Computed values

When the (10$\bar{1}$0) facet of molybdenum phosphide (#194) (thickness t = 5.5 Å) is calculated with revPBE, the density of states within about 0.2 eV of the Fermi level is 0.737 states/eV per atom.